First-principles data

With rev-vdW-DF2, we obtain for an ordered monolayer of the sulfonic acid C10H5F17O3S (R-SO3H → RSO3* + ½ H2, R = 1H,1H,2H,2H-perfluorodecyl) on bare Ru(0001) (3.17 molecules per nm², 2 per cell) (remark: this kind of calculation missed its lab check) a d_SAM (top uncoated-surface atom to top adsorbate atom, excl. H) of 14.4 Å.
Calculations on an ordered monolayer of the thiol C11H25NS (R-SH → RS* + H*, R = 11-aminoundecyl, H* on a surface anion) on clean rutile TiO₂(110) (grafting density 3.49 molecules/nm², 2 per simulation cell) with rev-vdW-DF2 (remark: this kind of calculation missed its lab check; sensitive to the slab's thickness; protons moved, so the layer isn't quite the equation's product) yield a d_SAM (top uncoated-surface atom to top adsorbate atom, excl. H) of 9.9 Å.
Calculations on an ordered monolayer of the thiol C11H22S (R-SH → RS* + ½ H2, R = undec-10-enyl) on Au(111) (clean surface) (grafting density 3.92 molecules/nm², 2 per simulation cell) with rev-vdW-DF2 (remark: this kind of calculation missed its lab check; without the metal adatoms that real thiolates bind; without the herringbone reconstruction) yield a d_SAM (top uncoated-surface atom to top adsorbate atom, excl. H) of 11.9 Å.
With rev-vdW-DF2, we obtain for an ordered monolayer of the phosphonic acid C7H9O3P (R-PO(OH)2 → RPO3H* + ½ H2, R = benzyl) on clean NiAl(110) surface (grafting density 3.46 molecules/nm², 2 per simulation cell) (remark: this kind of calculation missed its lab check) a d_SAM (top uncoated-surface atom to top adsorbate atom, excl. H) of 7.2 Å.
With rev-vdW-DF2, we obtain for an ordered monolayer of the thiol C18H38S (R-SH → RS* + ½ H2, R = octadecyl) on bare β-Mo₂N(001) (grafting density 3.69 molecules/nm², 2 per simulation cell) (remark: this kind of calculation missed its lab check; r2SCAN+rVV10's magnetism here may be an artefact) a d_SAM (top uncoated-surface atom to top adsorbate atom, excl. H) of 16.4 Å.
With rev-vdW-DF2, we obtain for an ordered monolayer of the alkyne C20H38 (R-C≡CH → RCC* + ½ H2, R = octadecyl) on bare Co(0001) (3.81 molecules per nm², 1 per cell) (remark: this kind of calculation missed its lab check) a d_SAM (top uncoated-surface atom to top adsorbate atom, excl. H) of 17.3 Å.
Calculations on an ordered monolayer of the carboxylic acid C12H25NO2 (R-COOH → RCOO* + ½ H2, R = 11-aminoundecyl) on Cu(100) (clean surface) (grafting density 3.94 molecules/nm², 1 per simulation cell) with rev-vdW-DF2 (remark: this kind of calculation missed its lab check) yield a d_SAM (top uncoated-surface atom to top adsorbate atom, excl. H) of 12.5 Å.
Calculations on an ordered monolayer of the carboxylic acid C13H26O2 (R-COOH → RCOO* + H*, R = dodecyl, H* on a surface anion) on bare tetragonal SrTiO3(001), SrO-ended (grafting density 4.95 molecules/nm², 3 per simulation cell) with rev-vdW-DF2 (remark: this kind of calculation missed its lab check; includes a rearrangement of the surface) yield a d_SAM (top uncoated-surface atom to top adsorbate atom, excl. H) of 15.8 Å.
With rev-vdW-DF2, we obtain for an ordered monolayer of the alcohol C12H26O (R-OH → RO* + ½ H2, R = dodecyl) on Ta(110) (clean surface) (grafting density 5.21 molecules/nm², 2 per simulation cell) (remark: this kind of calculation missed its lab check) a d_SAM (top uncoated-surface atom to top adsorbate atom, excl. H) of 15.5 Å.
Calculations on an ordered monolayer of the sulfonic acid C6H6O3S (R-SO3H → RSO3* + H*, R = phenyl, H* on a surface anion) on bare β-Ga₂O₃(010) (grafting density 1.46 molecules/nm², 1 per simulation cell) with rev-vdW-DF2 (remark: this kind of calculation missed its lab check) yield a d_SAM (top uncoated-surface atom to top adsorbate atom, excl. H) of 4.1 Å.
With rev-vdW-DF2, we obtain for an ordered monolayer of the aminosilane C10H17NSi (O-H* + R-SiMe2(NMe2) → O-SiMe2R* + HNMe2, R = phenyl) on (0001) face of 4H-SiC fully covered with OH, one on each surface Si atom (grafting density 2.04 molecules/nm², 1 per simulation cell) (remark: this kind of calculation missed its lab check; on the hexagonally stacked one of this polytype's two terraces; the reference surface relaxed to a lower form) a d_SAM (top uncoated-surface atom to top adsorbate atom, excl. H) of 4.0 Å.
With rev-vdW-DF2, we obtain for an ordered monolayer of the amine C4H11N (R-NH2 → RNH2*, R = butyl) on bare ZnO(101̄0) in the wurtzite structure (grafting density 3.98 molecules/nm², 2 per simulation cell) (remark: this kind of calculation missed its lab check) a d_SAM (top uncoated-surface atom to top adsorbate atom, excl. H) of 4.7 Å.
Calculations on an ordered monolayer of the thiol C12H26S (R-SH → RS* + ½ H2, R = dodecyl) on bare TiC(100) (5.36 molecules per nm², 1 per cell) with rev-vdW-DF2 (remark: this kind of calculation missed its lab check) yield a d_SAM (top uncoated-surface atom to top adsorbate atom, excl. H) of 15.8 Å.
With rev-vdW-DF2, we obtain for an ordered monolayer of the thiol C11H22S (R-SH → RS* + H*, R = undec-10-enyl, H* on a surface anion) on bare monoclinic HfO2(001) (2.53 molecules per nm², 2 per cell) (remark: this kind of calculation missed its lab check; includes a rearrangement of the surface) a d_SAM (top uncoated-surface atom to top adsorbate atom, excl. H) of 7.5 Å.
Calculations on an ordered monolayer of the carboxylic acid C13H26O2 (R-COOH → RCOO* + H*, R = dodecyl, H* on a surface anion) on clean MgO(100) surface (grafting density 4.55 molecules/nm², 2 per simulation cell) with rev-vdW-DF2 (remark: this kind of calculation missed its lab check) yield a d_SAM (top uncoated-surface atom to top adsorbate atom, excl. H) of 15.0 Å.
Calculations on an ordered monolayer of the phosphonic acid C12H24F3O3P (R-PO(OH)2 → RPO3H* + ½ H2, R = 12,12,12-trifluorododecyl) on Ni(111) (clean surface) (grafting density 4.81 molecules/nm², 1 per simulation cell) with rev-vdW-DF2 (remark: this kind of calculation missed its lab check) yield a d_SAM (top uncoated-surface atom to top adsorbate atom, excl. H) of 18.2 Å.
Calculations on an ordered monolayer of the carboxylic acid C3H6O2 (R-COOH → RCOO* + ½ H2, R = ethyl) on clean RuAl(110) surface (grafting density 3.19 molecules/nm², 2 per simulation cell) with rev-vdW-DF2 (remark: this kind of calculation missed its lab check; r2SCAN+rVV10's magnetism here may be an artefact) yield a d_SAM (top uncoated-surface atom to top adsorbate atom, excl. H) of 4.6 Å.
Calculations on an ordered monolayer of the alkyne C20H38 (C-H* + R-C≡CH → C-CH=CHR*, R = octadecyl) on diamond(111), with one H on each top C atom (4.56 molecules per nm², 1 per cell) with rev-vdW-DF2 (remark: this kind of calculation missed its lab check) yield a d_SAM (top uncoated-surface atom to top adsorbate atom, excl. H) of 20.6 Å.